* potassium- and Nb-codoped perovskite CaTiO3 (1 K for Ca, 1 Nb for Ti, 8 f.u.), one quasirandom arrangement, vanishing stress tensor, sp. gr. P1, pseudocubic directions labeled so that a ≤ b ≤ c: PBEsol on r2SCAN+rVV10 geometries (remark: not checked against measurements) average titanium Born charge along a 7.01 e, ⟨Z*_bb⟩ of Ti 6.78 e, average Born effective charge of Ti along the c axis 6.79 e, average niobium Born charge along a 7.84 e, ⟨Z*_bb⟩ of Nb 7.71 e, average Born effective charge of Nb along the c axis 7.82 e
* orthorhombic molybdenum mononitride (space group #62), vacancy-mediated In diffusion, on the Mo site, paired with a V_Mo, axes b < c < a, rich limits from the pure elements or spontaneous vacancy formation, competing phases ignored: PBEsol on r2SCAN geometries (remark: the same calculation in r2SCAN missed its lab check; the perfect host can distort, which makes this less sure; a structure wasn't relaxed in its final electronic state; diffusion in real samples may be far faster) Q with thermal equilibrium vacancies (Mo-rich limit) 3.75 eV, Q with thermal equilibrium vacancies (N-rich limit) 2.68 eV
* a-In–Ga–Zn–O with cation ratio In:Ga:Zn = 5:1:6, O atom (bonded to 2 In and 1 Zn; 3.12 Å from the defect) at an O vacancy holding one H (charge -1; as H on metal; the missing O was bonded to 2 In and 1 Ga; nearest metals Ga at 1.6 Å, In at 1.7 Å, In at 2.4 Å, Zn at 3.3 Å and Zn at 3.7 Å): HSE06 on r2SCAN geometries (remark: such values missed their lab check; a learned potential made the glass; it may ionize in a larger cell; metals trap two of the electrons, and in HSE06 such forms are almost never as stable as charge +1) NQCC C_Q for ¹⁷O 6.31 MHz
* gas-phase reaction between Ga(C2H5)3 and atomic O yielding Ga(C2H4)(C2H5)2 and OH by abstraction: ωB97M-V//ωB97X-D3(BJ) Eckart transmission coefficient for the highest-energy transition state at 100 °C 1, Eckart transmission coefficient for the highest-energy transition state at 200 °C 1, Eckart transmission coefficient for the highest-energy transition state at 300 °C 1, Eckart transmission coefficient for the highest-energy transition state at 400 °C 1
* amorphous In-Ga-Zn oxide (In:Ga:Zn = 1:3:2), O atom (bonded to 1 In, 1 Ga and 1 Zn; 3.90 Å from the defect) at an O vacancy holding one H (charge +1; as H on metal; the missing O was bonded to 2 Ga and 2 Zn; nearest metals Zn at 1.7 Å, Ga at 1.9 Å, Ga at 2.3 Å, Zn at 2.4 Å and Ga at 3.4 Å): LAK on r2SCAN geometries (remark: such values missed their lab check; a learned potential made the glass) NQCC C_Q for ¹⁷O 6.27 MHz
* NH2/H-terminated GaN(10-10) (one NH2 on each surface Ga, one H on each surface N), band of the symmetric N-H stretch of weakly hydrogen-bonded NH2 bonded to Ga and Hf (one mode per cell) at the reacting site after the step N-H* + HfCl4 → N-HfCl3* + HCl, slab model with a cell area of 1.0 nm²: rev-vdW-DF2 (remark: the product may have lower forms) wave number (harmonic) 3296 cm-1
* Ni(acac)2 adsorbed on Al/Ni-terminated NiAl(110) precovered with 4.9 C2H5 per nm², 1.64 nm² cell, acac: acetylacetonate: rev-vdW-DF2 net QTAIM charge on the adsorbate 0.00 e, ΔΦ (after minus before adsorption) -0.01 eV, highest unscaled harmonic adsorbate frequency ω_max 3124 cm-1
* hydroxylated anatase TiO2(001) slab with 4.7 terminally bound OH per nm² of surface, surface Ti atom (bonded to 6 O; 1.5 Å below the adsorbate-free surface's top heavy atom; Ti-O 1.81 to 2.16 Å) beside intact adsorbed ZrCl4, adsorbate coverage of 0.78 per nm²: r2SCAN ΔSCF on r2SCAN+rVV10 geometries (remark: its lab check passed, but had no case like this; the real surface's full reconstruction is left out; its calibration, in a metal, may not carry over; less sure, as electrons probably drifted into a level that the hole pulls down; less sure for a transition metal in a compound) BE(Ti 2p3/2) relative to E_vac of the surface prior to adsorption (single-line experimental calibration) 463.22 eV
* OH–Si(111) with 100% coverage of the atop sites, Hf atom (bonded to 4 Cl, and to 2 O of the surface) of intact adsorbed HfCl4, adsorbate coverage of 0.87 per nm²: r2SCAN on r2SCAN+rVV10 geometries (remark: an idealized termination; less sure, as electrons probably drifted into a level that the hole pulls down) Bader charge on Hf in the core-hole state, including the charge of the hole 2.46 e, Bader electrons gained by the adsorbate upon core-hole creation (overestimates the charge transfer) 0.33
* the reaction AlHI2* → AlHI* + I* on Al/Cu-terminated θ-CuAl2(101): optB88-vdW//rev-vdW-DF2 (remark: this method puts whole depositions too far uphill) surface reaction energy ΔE, each adsorbate in its own cell -0.09 eV
* cubic aluminum arsenide (space group #216), PKA on the As sublattice, single 18.8 eV recoil along [0.32 -0.48 1] in a 144-atom cell at 0 K, 4-fold Al coordination, launched 26° from the vector to a bonded neighbour, initial line of flight passing 1.1 Å from the Al atom 2.2 Å ahead: r2SCAN molecular dynamics distance between the recoiling atom and its original site 59.64 fs into the recoil 2.62 Å, distance between the recoiling atom and its original site 90.49 fs into the recoil 3.36 Å, distance between the recoiling atom and its original site 134.32 fs into the recoil 3.85 Å, distance between the recoiling atom and its original site 202.5 fs into the recoil 4.10 Å, distance between the recoiling atom and its original site 299.89 fs into the recoil 3.19 Å, distance between the recoiling atom and its original site 450.99 fs into the recoil 0.36 Å
* bare GaAs(110), intact adsorbed SiMe2(NMe2)2, coverage 0.74 per nm²: r2SCAN on r2SCAN+rVV10 geometries ΔVL on adsorption with respect to the adsorbate-free substrate -1.05 eV
* reaction HfCp2Cl2* + SiCl3* → HfCp2Cl* + SiCl4* on Si-terminated HfSi(210) (axes b < c < a): rev-vdW-DF2 (remark: this method puts whole depositions too far uphill) surface reaction energy ΔE, each adsorbate in its own cell 2.27 eV
* unpassivated (110) face of rutile-structured SnO2, ordered monolayer of the carboxylic acid C12H24O2 (R-COOH → RCOO* + H*, R = undecyl, H* on a surface anion): rev-vdW-DF2 (remark: this kind of calculation missed its lab check; sensitive to the slab's thickness; at one density or more, not every molecule is bonded to the surface; at one density or more, protons moved, so the layer isn't quite the equation's product) most stable coverage by energy per molecule (among 2.33, 3.11 and 4.66) 2.33 molecules/nm²
* 4H-silicon carbide (space group #186), complex of a substitutional B impurity at the C site and a substitutional Ge impurity at the Si site, minimum-energy configuration at every charge state: HSE06 (remark: the spin is unsure; not checked against measurements) Fermi level above E_V at which the stable charge state changes between +1 and 0, for a hydrostatic volume change of -1.5% 0.199 eV, Fermi level above E_V at which the stable charge state changes between +1 and 0, for a hydrostatic volume change of +1.5% 0.189 eV, thermodynamic transition level ε(+1/0) relative to the valence band maximum under -2% biaxial strain in the (001) plane 0.217 eV, defect level E(+1/0) − E_v in the most stable orientation, uniaxially stressed along [100] to -1% strain 0.087 eV, defect level E(+1/0) − E_v in the most stable orientation, uniaxially stressed along [100] to +1% strain 0.101 eV
* (010)-oriented β-Ga2O3 with a hydroxylated surface (terminal OH: 5.8 × 10¹⁴ cm⁻², bridging OH: 5.8 × 10¹⁴ cm⁻²), O atom (in C2H6GaO; bonded to C and Ga, and to Ga of the surface; accepting an H bond from O) of the adsorbed product of the step O-GaMe2* + N2O → O-GaMe(OMe)* + N2 (earlier: GaMe3 binds at O-H and loses Me as CH4), adsorbate coverage of 0.73 per nm²: PBEsol ΔSCF on r2SCAN+rVV10 geometries (remark: not checked against measurements; the product may have lower forms) E_B(O 1s) − E_B(O 1s, O bonded to N in N2O gas) -4.66 eV
* interstitial hydrogen close to the interface of Al2O3 with the (0001) face of 4H-SiC, 2.4 Å from interface 2 on the amorphous Al2O3 side, C face (000-1) of 4H-SiC, q = +1: 1 O bonds, q = -1: 2 Al bonds: TASK (remark: one site in one model; the H stays a proton, with its electrons on the stack's own atoms; its depth differs with its charge; the same calculation in HSE06 missed its lab check) effective correlation energy U_eff at charge state 0 -5.72 eV
* cubic Al2Sc intermetallic (space group #227), freestanding 1.96-nm-thick (111)-oriented thin film, atomic layers: 17, termination: Al on Sc (both surfaces), as-cut outer layer spacing: 1.64 Å: PBEsol on rescaled r2SCAN geometries DOS at E_F 0.553 states/(eV atom)
* cyclo[CH(CH3)CH2CH2CH2CH2]* → cyclo[C(CH3)CH2CH2CH2CH2]* + H* on the Al-terminated D0_23-ZrAl3(110) surface: harmonic transition-state theory on RPBE//rev-vdW-DF2 log10 of the reverse rate constant in s⁻¹ at 300 °C, per site at unit coverages 3.4, log10 of the reactive sticking coefficient at 300 °C -19.5
* COOH* on Ir(111) at an acac precoverage of 1.9 nm⁻², 1.61 nm² cell, acac: acetylacetonate: optB88-vdW//rev-vdW-DF2 (remark: the same calculation in rev-vdW-DF2 missed its lab check on clean surfaces; the clean surface's cell may differ in width) change in E_ads with respect to the pristine surface (positive = less strongly bound) -0.24 eV
* polar orthorhombic (Pca21) HfO2 with Sr on 6.25% of the cation sites and Ta on 12.5% of the cation sites, fully relaxed, one Hf26Ta4Sr2O64 SQS, uniform switching through the tetragonal P4_2/nmc structure: LDA (remark: not checked against measurements) polarization switching barrier 55.9 meV per formula unit, E_reversed − E_initial (dopants fixed in place) -14.8 meV per formula unit, c-axis spontaneous polarization, half the polarization change on switching 54.0 μC/cm2
* zinc blende ZnTe, Ag in an interstitial position, dopant-favourable growth limit, μ_Ag − μ_Ag(elemental) = 0 eV: r2SCAN+rVV10 with HSE06 band edges (remark: a lower state may be missing; not checked against measurements) charge-state +1 formation energy (E_F at the VB maximum) 0.31 eV, energy of defect formation with the Fermi level at the gap centre 1.47 eV
* a-SiCN:H with 21 at.% H (modeled as Si46N32C26H28), reaction Si-C + HCl → Si-Cl + H-C of one molecule with one Si-C bond, attack at Si bearing 2 N and 2 C, at one 1.94 Å bond selected for a low-energy TS, leaving C attached to 4 Si with its other bonds at 85°, 91° and 134° to this one: rev-vdW-DF2 on r2SCAN+rVV10 geometries (remark: barely checked against measurements; the glass is a bond-switching model; this glass's gap and easiest reactions may be those of defects; probably about 0.2 eV too low, to judge by coupled cluster on molecules; the highest of 2 saddles; a higher saddle may lie on the way) barrier height ΔE‡ relative to the infinitely separated molecule and glass 0.74 eV, ΔE‡ relative to the molecule's lowest minimum beside the bond 1.32 eV
* diffusion of the Co vacancy along the coincidence interface of B20 CoSi(001) with Ru(0001), 5:15 coincidence cell, rotation angle 11.6°, Ru strained by 2.5% and -1.4%: r2SCAN (remark: this method missed its lab check; an idealized interface; the host has moments that may be an artifact; not relaxed in its magnetic state; r2SCAN probably overstates its magnetism; the interface was relaxed in a higher electronic state) E_seg relative to the same defect in bulk CoSi (negative = bound) -0.66 eV